Al(CH2CHCH2)(C2H5) on the Al/Ni-terminated (110) surface of NiAl by rev-vdW-DF2 → closest Al(ads)–Ni(surf) contact 2.43 Å, shortest Al_ads–Al_surf distance 2.87 Å, closest C(ads)–Al(surf) contact 2.35 Å, length of the longest Al-C bond within the adsorbed species 2.09 Å, longest C–C bond in the adsorbed species 1.53 Å